Calculated properties

Q: What does BEEF-vdW, on RPBE's structures give for the (101) surface of MnP-type MoAs (space group Pnma)?
A: The adsorption energy of O by BEEF-vdW is -0.57 eV, the adsorption energy of N by BEEF-vdW is -0.22 eV and the adsorption energy of N less that of O by BEEF-vdW is 0.35 eV.